With DD-PBE0 on HSE06 geometries, we obtain for the Ge_Si–Zn_Si center in Si-I (charge 0, spin 1, about Cs symmetry, nucleus: Ge with 3 Si at 2.37 to 2.40 Å and 1 Zn at 2.50 Å, part of the defect and with the most spin) (remark: the ground state is unsure; the isotropic part lacks core polarization) an isotropic ⁷³Ge hyperfine coupling a of -14.5 MHz and an axial ⁷³Ge hyperfine coupling b (A∥ = a + 2b) of -6.22 MHz.
Calculations on the reactant complex of the gas-phase ligand exchange Nb(CH3)3Cl2 + AlH3 → NbH(CH3)3Cl + AlH2Cl (singlet) with PBE0-D3(BJ)//ωB97X-D3(BJ) (remark: not checked against measurements) yield an enthalpy at 298 K relative to the separated reactants of -74.2 kJ/mol.
Calculations on the reaction [C5H7O2]* + Mo(MeCp)(CO)2(NO) → [C5H7O2]Mo(MeCp)(CO)(NO)* + CO (Mo(MeCp)(CO)2(NO) = dicarbonyl(methylcyclopentadienyl)(nitrosyl)molybdenum) at a full inhibitor layer of acetylacetone (enol) (bound by Hacac → C5H7O2* + ½ H2; 3.4 per nm²), less one molecule per cell, on bare TiN(100) (1.78 nm² cell) with optB88-vdW//r2SCAN+rVV10 (remark: not checked against measurements; other bonds change too) yield a reaction energy (from the separated reactants to the adsorbed products) of 0.85 eV and a reaction energy (from the separated reactants to the separated products) of 1.03 eV.
With r²SCAN, we obtain for a Sb_Si center in zinc-blende Ge0.5Si0.5 a Bader charge of the Sb atom (defect charge +1) of -0.01 e.
With HSE06-D3(BJ)//r2SCAN+rVV10, we obtain for the reaction C (second layer) + Ge (top layer) → C (top layer) + Ge (second layer) (direct exchange between the top two layers; the two bonded atoms swap places directly, with no adatom or vacancy to help) on Cl-passivated Ge(001)-(2×1) (surface supercell of 2.56 nm²) (remark: not checked against measurements) an activation barrier of 2.68 eV and a reverse barrier of 2.09 eV.
Calculations on tetragonal (P42/nmc) HfO2 with Lu on 6.25% of the cation sites and Nb on 6.25% of the cation sites (stress-free, one quasi-random Hf28Lu2Nb2O64 cell) with HSE06 on r2SCAN+rVV10 geometries (remark: the same calculation in r2SCAN+rVV10 missed its lab check) yield an energy relative to the polar Pca21 phase of 51.2 meV per formula unit.
With r²SCAN, we obtain for Pt2Si in I4/mmm (in tension along [110], other stresses relaxed) (remark: past the peak, where the crystal may have given way) a distance between the Pt-Pt neighbours that the load stretches most (at 2.5% tensile strain) of 2.858 Å.
Calculations on an O atom (bonded to 3 In and 1 Ga at 2.10 to 2.27 Å) in a-In–Ga–Zn–O with cation ratio In:Ga:Zn = 3:1:1 (quenched sample no. 1, free of defects) with r2SCAN with semicore states (remark: such values missed their lab check; a learned potential made the glass) yield a quadrupole coupling C_Q of ¹⁷O of -1.09 MHz.
Calculations on an In atom (bonded to 6 O; 3.39 Å from the defect) at an O vacancy (charge +2; the missing O was bonded to 2 In and 2 Ga; nearest metals Ga at 2.3 Å, In at 2.3 Å, Ga at 2.6 Å, In at 2.6 Å and In at 3.4 Å) in amorphous In-Ga-Zn oxide (In:Ga:Zn = 4:2:3) with r²SCAN (remark: not checked against measurements; a learned potential made the glass; without the cell's charged background, about 0.2 eV higher per unit of positive charge; with the core hole its sign may differ) yield an initial-state In 1s binding-energy shift (relative to its element's mean in the defect-free film) of -0.07 eV and an initial-state In 1s binding-energy shift (relative to the same atom without the defect) of 0.24 eV.
Calculations on the dissociation of adsorbed CH3NH into adsorbed CH3N and H on Co(0001) with rev-vdW-DF2 (remark: not checked against measurements) yield a reaction energy (each species adsorbed separately) of -0.68 eV.
With r²SCAN, we obtain for hydrogen interstitial (H_i) in a-In-Ga-Zn-O with In:Ga:Zn = 1:2:1 (per-site values, averaged) (remark: a learned potential made the glass; not checked against measurements) a lowest single-hop barrier (charge +1, the proton moves to another O) of 0.76 eV.
Calculations on the isolated neutral Be–Nb diatomic system (lowest-lying state found, measured from the free-atom dissociation limit) with scalar-relativistic r2SCAN (remark: not checked against measurements) yield an interaction energy (0.35 Å apart) of 1008.1 eV, an interaction energy (0.4 Å apart) of 715.1 eV, an interaction energy (0.45 Å apart) of 517.8 eV, an interaction energy (0.5 Å apart) of 383.2 eV, an interaction energy (0.6 Å apart) of 222.8 eV and an interaction energy (0.7 Å apart) of 136.6 eV.
With r2SCAN on r2SCAN+rVV10 geometries, we obtain for a surface Hf atom (bonded to 6 O, and to O of the adsorbate; 3.2 Å below the adsorbate-free surface's top heavy atom) beside intact adsorbed EtCOOH on OH-terminated amorphous HfO2 (6.7 OH nm⁻²) (coverage 0.84 × 10¹⁴ cm⁻²) (remark: one small patch, and a learned potential made the glass) a Bader charge of Hf (ground state) of 2.64 e and a Bader charge of Hf (with the core hole, counting its charge) of 2.79 e.
With r2SCAN + T-matrix and Boltzmann transport, we obtain for an As_Zn center in zincite (ZnO) (1E20 defects/cc, defect charge +1, free-carrier scattering off) (remark: this method missed its lab check on dopants that give free carriers) a mean phonon-defect scattering rate from the mass change alone (1.5 THz) of 0.023 ns⁻¹, a mean phonon-defect scattering rate from the mass change alone (2 THz) of 0.090 ns⁻¹, a mean phonon-defect scattering rate from the mass change alone (3 THz) of 1.3 ns⁻¹ and a mean phonon-defect scattering rate from the mass change alone (4 THz) of 1.5 ns⁻¹.
With scalar-relativistic r2SCAN, we obtain for the isolated neutral Zr–Ta diatomic system (lowest-lying electronic state obtained) a highest occupied orbital energy (0.8 Å apart) of -5.09 eV, a highest occupied orbital energy (0.9 Å apart) of -5.40 eV, a highest occupied orbital energy (1 Å apart) of -4.65 eV, a highest occupied orbital energy (1.1 Å apart) of -4.38 eV, a highest occupied orbital energy (1.2 Å apart) of -4.27 eV and a highest occupied orbital energy (1.3 Å apart) of -4.10 eV.
With LAK, we obtain for rock-salt ScSe in Fm-3m (r2SCAN structure) (remark: the lattice has imaginary phonons at 295 K in one or more functionals) a mean Fermi velocity of 7.11 ×10⁵ m/s.
With TASK on r2SCAN geometries, we obtain for the P63mc phase of ZnO incorporating 1.2×10²¹ Ta atoms per cm³ in place of 2.78% of its Zn atoms (periodic dopant array, charge state q = 0, cell fixed to the undoped r2SCAN lattice, local symmetry 3m, no SOC) (remark: not checked against measurements; its carriers are neither clearly free nor bound) a mean energy of the Ta d level in the conduction band (above the valence band edge) of 4.44 eV, a bottom of the Ta d level in the conduction band (above the valence band edge) of 4.00 eV, a top of the Ta d level in the conduction band (above the valence band edge) of 5.20 eV, a filling of the Ta d level in the conduction band of 0.0 % and a share on Ta of the Ta d level in the conduction band of 50 %.
Calculations on the gas-phase reaction ZnMe(NSi2H6) → ZnMe + NSi2H6 (NSi2H6: disilylamido) with PBE0-D3(BJ) yield a Zn-N distance to the leaving ligand in the reactant of 1.832 Å, a total Wiberg-Mayer bond order to the leaving ligand of 0.37, a relaxed force constant of the bond that breaks of 295 N/m, a Bader charge on the leaving ligand in the reactant of -0.61 e and an electronic dissociation energy to unrelaxed fragments of 404 kJ/mol.
With r2SCAN+rVV10, we obtain for one H2O molecule in Si44N62H26 model of a-SiN:H with 20% hydrogen content (at the minimum-energy site of one simulation cell, centre 2.13 Å from the closest atom of the guest-free glass, closest contact H···N = 1.90 Å) (remark: not checked against measurements; the glass is a bond-switching model; for the intact gas, which may also react with the glass) a solution energy (from the free gas, negative if bound) of -0.90 eV and a zero-point correction to the solution energy of 0.09 eV.
Calculations on Ta segregated at the Σ3 (112)[1-10] symmetric tilt grain boundary in fcc Rh (Rh-site substitution at the site of greatest compression, GB area per solute 0.71 nm²) with r²SCAN (remark: this method missed its lab check) yield a segregation energy from a substitutional site in bulk Rh (negative if bound) of 0.12 eV.
Calculations on m-phase ZrO2 (P21/c), uncompensated V_O site fraction 3.12% (in-plane lattice fixed to that of the (111)-oriented polar phase under 0% biaxial strain, own lowest-energy orientation, Zr32O62 supercell) with r2SCAN+rVV10 (remark: not checked against measurements; the monoclinic phase is strongly distorted) yield a shortest edge of the pseudocubic cell of 5.095 Å, a middle edge of the pseudocubic cell of 5.182 Å and a longest edge of the pseudocubic cell of 5.371 Å.
With ωB97X-D3(BJ), we obtain for gaseous CH2NH2 (name: aminomethyl radical) a zero-point energy of 1.371 eV, a lowest harmonic wavenumber of 446 cm-1 and a highest harmonic wavenumber of 3682 cm-1.
With r²SCAN, we obtain for a Zn atom (bonded to 4 O; 3.44 Å from the defect) at an O vacancy (charge 0; the missing O was bonded to 4 Zn; nearest metals Zn at 1.5 Å, Zn at 1.7 Å, Zn at 2.0 Å, Zn at 2.1 Å and Zn at 2.8 Å) in amorphous ternary oxide containing gallium and zinc in a mole ratio of 1 to 5 (remark: not checked against measurements; a learned potential made the glass; with the core hole its sign may differ) an initial-state Zn 1s binding-energy shift (relative to its element's mean in the defect-free film) of -0.43 eV and an initial-state Zn 1s binding-energy shift (relative to the same atom without the defect) of 0.05 eV.
With B2GP-PLYP-D3(BJ)//ωB97X-D3(BJ), we obtain for gaseous Zr(MeCp) (name: (methylcyclopentadienyl)zirconium) (remark: the doublet is spin-contaminated, so the true gap may differ much; a ground state's spin is unsure; an electronic state is unsure) an electronic energy of the doublet relative to the quartet of -0.07 eV.